DFT results

BaN₂ (space group No. 205) (without spin polarization) was studied in PBE, where its crystallographic density D_x equals 4.51 g/cm³, its cohesive energy equals 4.41 eV/atom and its density of states at the Fermi energy equals 1.43 per eV per atom. Within r2SCAN+U, V₂F₅ (space group No. 5) is found to have a crystallographic density D_x of 3.86 g/cm³ and a density of states at the Fermi energy of 0.223 per eV per atom. K₂CoI₃Br (space group No. 4) was studied in r2SCAN+U, where its crystallographic density D_x equals 3.09 g/cm³ and its energy above the lowest-energy combination of other phases equals 16 meV per atom. LiMgMn₂S₄ (space group No. 74) was studied in r2SCAN, where its crystallographic density D_x equals 3.29 g/cm³, its energy above the lowest-energy combination of other phases equals 35 meV per atom, its cohesive energy equals 3.94 eV/atom and its density of states at the Fermi energy equals 0.23 per eV per atom. Ti₂RuOs₃Ge₂ (space group No. 65) was studied in r2SCAN, where its crystallographic density D_x equals 13.50 g/cm³, its energy above the lowest-energy combination of other phases equals 53 meV per atom, its cohesive energy equals 6.43 eV/atom and its density of states at the Fermi energy equals 0.04 per eV per atom. Na₂EuScO₄ (space group No. 8) was studied in r2SCAN, where its crystallographic density D_x equals 4.94 g/cm³, its energy above the lowest-energy combination of other phases equals 64 meV per atom and its cohesive energy equals 5.24 eV/atom. Within r2SCAN+U, CoSiAs₂O₆ (space group No. 46) is found to have a crystallographic density D_x of 3.51 g/cm³ and an energy above the lowest-energy combination of other phases of 70 meV per atom. Within r2SCAN, CsLi₃Cd₂Se₄ (space group No. 164) is found to have a crystallographic density D_x of 4.59 g/cm³, an energy above the lowest-energy combination of other phases of 47 meV per atom and a cohesive energy of 2.93 eV/atom. MnTi₂O₄ (space group No. 88) was studied in r2SCAN+U, where its crystallographic density D_x equals 4.38 g/cm³. As measured, MnTi2O4 (spinel, Fd-3m) has a density of 4.48 g/cm³ (X-ray density). RbSnCl₃ (space group No. 14) was studied in r2SCAN+rVV10, where its crystallographic density D_x equals 3.36 g/cm³, its energy above the lowest-energy combination of other phases equals -11 meV per atom and its cohesive energy equals 3.34 eV/atom. NaAgCl₂ (space group No. 186) was studied in r2SCAN+rVV10, where its crystallographic density D_x equals 3.94 g/cm³, its energy above the lowest-energy combination of other phases equals 23 meV per atom and its cohesive energy equals 3.12 eV/atom. Within r2SCAN, Cs₃Au₃Sb₂ (space group No. 63) is found to have a crystallographic density D_x of 6.32 g/cm³, an energy above the lowest-energy combination of other phases of -41 meV per atom and a cohesive energy of 2.76 eV/atom. NiVO3 (space group P-1) was studied in r2SCAN+U, where its crystallographic density D_x equals 5.32 g/cm³ and its energy above the lowest-energy combination of other phases equals 14 meV per atom. Na₂CoSe₂ (space group No. 72) was studied in r2SCAN, where its crystallographic density D_x equals 3.81 g/cm³, its energy above the lowest-energy combination of other phases equals -15 meV per atom and its cohesive energy equals 3.29 eV/atom. CdPoO₃ (space group No. 33) was studied in r2SCAN+rVV10, where its crystallographic density D_x equals 8.67 g/cm³, its energy above the lowest-energy combination of other phases equals -12 meV per atom and its cohesive energy equals 3.70 eV/atom. CsVO3 (space group Pm-3m) was studied in r2SCAN+rVV10, where its crystallographic density D_x equals 6.24 g/cm³, its energy above the lowest-energy combination of other phases equals 602 meV per atom and its cohesive energy equals 4.84 eV/atom.